Task: estimate the r²SCAN result for K₂Ti₄O₉ [C2/m, No. 12] (P = 16 GPa) (remark: doubtful).
Answer: average electron effective mass 2.41 m0